## amorphous multicomponent oxide with In, Ga and Zn cations in a mole ratio of 1:2:1, O atom (bonded to 2 In and 1 Zn; 2.53 Å from the defect) at interstitial H (charge +1; as a hydroxyl; nearest metals Zn at 2.4 Å, Ga at 2.4 Å, In at 2.6 Å, In at 2.6 Å and In at 2.7 Å)
r²SCAN results
remark: such values missed their lab check; a learned potential made the glass
¹⁷O QCC (C_Q): 4.64 MHz
asymmetry parameter of the nuclear quadrupole interaction: 0.27

## indium zinc oxide (amorphous, 2 In per 1 Zn), O atom (bonded to 3 In and 1 Zn; 3.40 Å from the defect) at interstitial H (charge -1; as H on metal; nearest metals Zn at 2.0 Å, In at 2.0 Å, Zn at 2.0 Å, Zn at 2.3 Å and Zn at 3.1 Å)
LAK on r²SCAN geometries results
remark: such values missed their lab check; a learned potential made the glass; it may ionize in a larger cell; usually not the lowest form at this charge
¹⁷O QCC (C_Q): 3.37 MHz

## gallium zinc oxide (amorphous, 1 Ga per 5 Zn), O atom (bonded to 1 Ga and 3 Zn; 3.14 Å from the defect) at an O vacancy (charge 0; the missing O was bonded to 4 Zn; nearest metals Zn at 1.6 Å, Zn at 1.7 Å, Zn at 1.9 Å, Zn at 2.4 Å and Zn at 3.1 Å)
HSE06 on r²SCAN geometries results
remark: such values missed their lab check; a learned potential made the glass
¹⁷O QCC (C_Q): 2.73 MHz

## amorphous In-Ga-Zn oxide (In:Ga:Zn = 10:1:1), O atom (bonded to 3 In and 1 Ga; 3.86 Å from the defect) at an O vacancy (charge +2; the missing O was bonded to 2 In and 1 Zn; nearest metals Zn at 1.9 Å, In at 2.2 Å, In at 2.3 Å, In at 3.2 Å and In at 3.5 Å)
r²SCAN results
remark: such values missed their lab check; a learned potential made the glass
¹⁷O QCC (C_Q): 3.78 MHz
asymmetry parameter of the nuclear quadrupole interaction: 0.36

## gallium zinc oxide (amorphous, 1 Ga per 1 Zn), O atom (bonded to 1 Ga and 2 Zn; 3.13 Å from the defect) at interstitial H (charge -1; as H on metal; nearest metals Zn at 1.6 Å, Ga at 2.1 Å, Ga at 2.4 Å, Zn at 3.0 Å and Zn at 3.1 Å)
LAK on r²SCAN geometries results
remark: such values missed their lab check; a learned potential made the glass; usually not the lowest form at this charge
¹⁷O QCC (C_Q): 4.63 MHz

## amorphous In-Ga-Zn oxide (In:Ga:Zn = 1:3:2), O atom (bonded to 2 Ga and 1 Zn; to 3 Ga and 1 Zn without the defect; 2.89 Å from the defect) at interstitial H (charge +1; as a hydroxyl; nearest metals Zn at 2.2 Å, Zn at 2.4 Å, In at 2.6 Å, Zn at 2.6 Å and Ga at 2.9 Å)
HSE06 on r²SCAN geometries results
remark: such values missed their lab check; a learned potential made the glass; the sign means little, as η is near 1
¹⁷O QCC (C_Q): -3.15 MHz

## gallium zinc oxide (amorphous, 2 Ga per 1 Zn), O atom (bonded to 3 Ga; 3.85 Å from the defect) at interstitial H (charge -1; as H on metal; nearest metals Ga at 1.6 Å, Ga at 2.0 Å, Ga at 2.5 Å, Ga at 3.1 Å and Zn at 3.4 Å)
r²SCAN results
remark: such values missed their lab check; a learned potential made the glass; usually not the lowest form at this charge
¹⁷O QCC (C_Q): 5.76 MHz
asymmetry parameter of the nuclear quadrupole interaction: 0.06

## amorphous multicomponent oxide with In, Ga and Zn cations in a mole ratio of 1:4:1, O atom (bonded to 3 Ga; to 2 Ga without the defect; 2.34 Å from the defect) at interstitial H (charge -1; as H on metal; nearest metals Ga at 1.6 Å, Ga at 1.6 Å, Ga at 2.5 Å, Ga at 3.1 Å and Ga at 3.3 Å)
HSE06 on r²SCAN geometries results
remark: such values missed their lab check; a learned potential made the glass; usually not the lowest form at this charge; includes a lasting rearrangement of the glass
¹⁷O QCC (C_Q): 4.11 MHz

## amorphous In-Ga-Zn oxide (In:Ga:Zn = 4:1:1), O atom (bonded to 3 In and 1 Zn; 3.04 Å from the defect) at an O vacancy (charge +2; the missing O was bonded to 2 In and 1 Zn; nearest metals Zn at 1.9 Å, In at 1.9 Å, In at 2.3 Å, In at 3.1 Å and In at 3.2 Å)
HSE06 on r²SCAN geometries results
remark: such values missed their lab check; a learned potential made the glass; the sign means little, as η is near 1
¹⁷O QCC (C_Q): -3.10 MHz

## amorphous multicomponent oxide with In, Ga and Zn cations in a mole ratio of 2:3:1, O atom (bonded to 1 In and 2 Ga; 3.46 Å from the defect) at interstitial H (charge -1; as a hydroxyl; nearest metals Ga at 2.5 Å, In at 2.6 Å, In at 2.7 Å, In at 3.0 Å and In at 3.2 Å)
LAK on r²SCAN geometries results
remark: such values missed their lab check; a learned potential made the glass; it may ionize in a larger cell; metals trap two of the electrons, and in HSE06 such forms are almost never as stable as charge +1
¹⁷O QCC (C_Q): 4.15 MHz

## amorphous In-Ga-Zn oxide (In:Ga:Zn = 3:1:2), O atom (bonded to 3 In and 1 Zn; 3.70 Å from the defect) at interstitial H (charge -1; as a hydroxyl; nearest metals Ga at 2.6 Å, In at 2.7 Å, In at 2.7 Å, Zn at 2.8 Å and Zn at 2.8 Å)
HSE06 on r²SCAN geometries results
remark: such values missed their lab check; a learned potential made the glass; metals trap two of the electrons, and in HSE06 such forms are almost never as stable as charge +1; includes a lasting rearrangement of the glass
¹⁷O QCC (C_Q): 2.97 MHz

## amorphous In-Ga oxide (In:Ga = 1:2), O atom (bonded to 1 In and 2 Ga at 1.83 to 2.07 Å), defect-free, quenched sample 4
LAK on r²SCAN geometries results
remark: such values missed their lab check; a learned potential made the glass
¹⁷O QCC (C_Q): 5.16 MHz

## indium gallium oxide (amorphous, 1 In per 5 Ga), O atom (bonded to 1 In and 2 Ga; to 3 Ga without the defect; 2.69 Å from the defect) at an O vacancy holding one H (charge -1; as H on metal; the missing O was bonded to 1 In and 2 Ga; nearest metals In at 1.9 Å, Ga at 2.0 Å, Ga at 2.8 Å, Ga at 3.5 Å and Ga at 3.6 Å)
HSE06 on r²SCAN geometries results
remark: such values missed their lab check; a learned potential made the glass; it may ionize in a larger cell; metals trap two of the electrons, and in HSE06 such forms are almost never as stable as charge +1; the sign means little, as η is near 1
¹⁷O QCC (C_Q): 5.53 MHz

## amorphous multicomponent oxide with In, Ga and Zn cations in a mole ratio of 1:3:6, O atom (bonded to 1 Ga and 2 Zn at 1.83 to 1.96 Å), melt-quench model no. 7, without defects
LAK on r²SCAN geometries results
remark: such values missed their lab check; a learned potential made the glass
¹⁷O QCC (C_Q): 4.88 MHz

## indium zinc oxide (amorphous, 1 In per 2 Zn), O atom (bonded to 1 In and 3 Zn; 3.14 Å from the defect) at an O vacancy holding two H (charge +2; as one H on metal and a hydroxyl; the missing O was bonded to 1 In and 3 Zn; nearest metals Zn at 1.7 Å, In at 1.9 Å, Zn at 2.2 Å, Zn at 2.7 Å and In at 3.3 Å)
HSE06 on r²SCAN geometries results
remark: such values missed their lab check; a learned potential made the glass
¹⁷O QCC (C_Q): -1.55 MHz

## gallium zinc oxide (amorphous, 1 Ga per 2 Zn), O atom (of a hydroxyl; neighbours Zn at 1.94 Å (which has 4 O), Zn at 2.05 Å (4 O), Zn at 2.25 Å (3 O); H at 0.969 Å; 0.97 Å from the defect) at interstitial H (charge -1; as a hydroxyl; nearest metals Zn at 2.3 Å, Zn at 2.4 Å, Zn at 2.4 Å, Zn at 2.7 Å and Ga at 2.9 Å)
r²SCAN results
remark: such values missed their lab check; a learned potential made the glass; it may ionize in a larger cell; metals trap two of the electrons, and in HSE06 such forms are almost never as stable as charge +1; includes a lasting rearrangement of the glass
¹⁷O QCC (C_Q): -5.83 MHz
asymmetry parameter of the nuclear quadrupole interaction: 0.69

## gallium zinc oxide (amorphous, 5 Ga per 1 Zn), O atom (bonded to 2 Ga and 2 Zn; 3.89 Å from the defect) at an O vacancy with one H 2.0 Å away (charge -1; as H on metal; the missing O was bonded to 3 Ga; the metals nearest to the vacant site are Ga at 1.2 Å, Ga at 1.5 Å, Ga at 2.9 Å, Ga at 3.3 Å and Ga at 3.5 Å)
LAK on r²SCAN geometries results
remark: such values missed their lab check; a learned potential made the glass; metals trap two of the electrons; includes a lasting rearrangement of the glass
¹⁷O QCC (C_Q): 4.34 MHz

## amorphous InGaZnO4 (a-InGaZnO4), O atom (bonded to 1 In, 1 Ga and 1 Zn; 2.69 Å from the defect) at interstitial H (charge -1; as H on metal; nearest metals In at 1.8 Å, In at 2.2 Å, Zn at 2.4 Å, Ga at 3.1 Å and Ga at 3.3 Å)
LAK on r²SCAN geometries results
remark: such values missed their lab check; a learned potential made the glass; usually not the lowest form at this charge; includes a lasting rearrangement of the glass
¹⁷O QCC (C_Q): 5.56 MHz

## indium zinc oxide (amorphous, 5 In per 1 Zn), O atom (bonded to 4 In; 3.40 Å from the defect) at interstitial H (charge -1; as H on metal; nearest metals In at 1.7 Å, In at 2.5 Å, In at 3.1 Å, In at 3.3 Å and In at 3.4 Å)
HSE06 on r²SCAN geometries results
remark: such values missed their lab check; a learned potential made the glass; usually not the lowest form at this charge; includes a lasting rearrangement of the glass
¹⁷O QCC (C_Q): 2.96 MHz

## amorphous multicomponent oxide with In, Ga and Zn cations in a mole ratio of 2:1:3, O atom (bonded to 2 In and 2 Ga; 2.36 Å from the defect) at interstitial H (charge -1; as a hydroxyl; nearest metals Zn at 2.3 Å, Zn at 2.4 Å, Ga at 2.7 Å, Zn at 2.9 Å and Ga at 3.0 Å)
LAK on r²SCAN geometries results
remark: such values missed their lab check; a learned potential made the glass; it may ionize in a larger cell; metals trap two of the electrons, and in HSE06 such forms are almost never as stable as charge +1
¹⁷O QCC (C_Q): -3.46 MHz

## amorphous multicomponent oxide with In, Ga and Zn cations in a mole ratio of 3:2:1, O atom (bonded to 2 In and 2 Zn; 3.71 Å from the defect) at an O vacancy holding one H (charge -1; as H on metal; the missing O was bonded to 2 In, 1 Ga and 1 Zn; nearest metals Ga at 1.9 Å, Zn at 2.1 Å, In at 2.2 Å, In at 2.4 Å and In at 3.6 Å)
LAK on r²SCAN geometries results
remark: such values missed their lab check; a learned potential made the glass; it may ionize in a larger cell; metals trap two of the electrons, and in HSE06 such forms are almost never as stable as charge +1
¹⁷O QCC (C_Q): -1.62 MHz

## amorphous In-Ga-Zn oxide (In:Ga:Zn = 1:1:2), O atom (neighbours Ga at 1.87 Å (which has 3 O), Zn at 1.90 Å (4 O), In at 2.06 Å (6 O); 2.95 Å from the defect) at an O vacancy with one H 2.1 Å away (charge -1; as H on metal; the missing O was bonded to 1 Ga and 3 Zn; the metals nearest to the vacant site are Ga at 1.5 Å, Zn at 1.7 Å, Zn at 1.8 Å, Zn at 2.0 Å and Zn at 3.3 Å)
r²SCAN results
remark: such values missed their lab check; a learned potential made the glass; it may ionize in a larger cell; metals trap two of the electrons, and in HSE06 such forms are almost never as stable as charge +1
¹⁷O QCC (C_Q): 4.17 MHz
asymmetry parameter of the nuclear quadrupole interaction: 0.30

## indium zinc oxide (amorphous, 1 In per 3 Zn), O atom (bonded to 2 In and 2 Zn; 2.38 Å from the defect) at interstitial H (charge -1; as H on metal; nearest metals Zn at 1.7 Å, Zn at 1.8 Å, Zn at 2.4 Å, Zn at 3.0 Å and Zn at 3.3 Å)
r²SCAN results
remark: such values missed their lab check; a learned potential made the glass; it may ionize in a larger cell; usually not the lowest form at this charge
¹⁷O QCC (C_Q): 3.17 MHz
asymmetry parameter of the nuclear quadrupole interaction: 0.09

## amorphous multicomponent oxide with In, Ga and Zn cations in a mole ratio of 3:1:1, O atom (bonded to 3 In and 1 Zn at 2.02 to 2.25 Å), melt-quench model no. 7, without defects
LAK on r²SCAN geometries results
remark: such values missed their lab check; a learned potential made the glass
¹⁷O QCC (C_Q): 2.48 MHz

## indium zinc oxide (amorphous, 1 In per 1 Zn), O atom (bonded to 3 In and 1 Zn; 3.72 Å from the defect) at interstitial H (charge -1; as H on metal; nearest metals Zn at 1.7 Å, Zn at 1.7 Å, Zn at 2.1 Å, In at 3.4 Å and Zn at 3.5 Å)
LAK on r²SCAN geometries results
remark: such values missed their lab check; a learned potential made the glass; usually not the lowest form at this charge; includes a lasting rearrangement of the glass; the sign means little, as η is near 1
¹⁷O QCC (C_Q): 2.19 MHz

## indium gallium oxide (amorphous, 1 In per 1 Ga), O atom (bonded to 2 In and 2 Ga; 2.59 Å from the defect) at an O vacancy (charge +2; the missing O was bonded to 1 In and 2 Ga; nearest metals Ga at 2.2 Å, Ga at 2.3 Å, In at 2.5 Å, Ga at 2.8 Å and Ga at 3.6 Å)
r²SCAN results
remark: such values missed their lab check; a learned potential made the glass
¹⁷O QCC (C_Q): -2.82 MHz
asymmetry parameter of the nuclear quadrupole interaction: 0.51

## indium gallium oxide (amorphous, 3 In per 1 Ga), O atom (bonded to 4 In; 2.29 Å from the defect) at an O vacancy holding two H (charge +2; as one H on metal and a hydroxyl; the missing O was bonded to 3 In and 1 Ga; nearest metals In at 2.1 Å, Ga at 2.2 Å, In at 2.2 Å, In at 2.5 Å and In at 3.4 Å)
LAK on r²SCAN geometries results
remark: such values missed their lab check; a learned potential made the glass; the sign means little, as η is near 1
¹⁷O QCC (C_Q): 1.79 MHz

## amorphous In2O3 (a-In2O3), O atom (bonded to 4 In; 3.48 Å from the defect) at interstitial H (charge -1; as a hydroxyl; nearest metals In at 2.5 Å, In at 2.7 Å, In at 2.9 Å, In at 2.9 Å and In at 3.1 Å)
HSE06 on r²SCAN geometries results
remark: such values missed their lab check; a learned potential made the glass; the structure isn't a minimum in HSE06; it may ionize in a larger cell; metals trap two of the electrons, and in HSE06 such forms are almost never as stable as charge +1
¹⁷O QCC (C_Q): 2.94 MHz

## amorphous multicomponent oxide with In, Ga and Zn cations in a mole ratio of 2:1:2, O atom (bonded to 3 In and 1 Zn; 3.12 Å from the defect) at two interstitial H from a split H2 (charge 0; as one H on metal and a hydroxyl; the metals nearest to either H are In at 1.9 Å, Zn at 2.4 Å, Zn at 2.4 Å, Zn at 2.5 Å and Zn at 2.5 Å)
HSE06 on r²SCAN geometries results
remark: such values missed their lab check; a learned potential made the glass
¹⁷O QCC (C_Q): 2.74 MHz